Computed values

compound, space group, system, functional, result
Ge5SnSe4Te2, Pmm2, -, r2SCAN meta-GGA, N(E) within ~0.4 eV of EF 0.296 states/eV per atom
C5H7I2N5, Pnma, -, rVV10, ΔEf -0.21 eV/atom
Ti2MoWAg6Al6, Fmmm, -1.2% uniaxial strain along [010], r2SCAN meta-GGA, atomic volume 16.1 Å³/atom
Sr2Ni4Mg3Zn3, P2/m, -, GGA-PBEsol, atomic volume 17.9 Å³/atom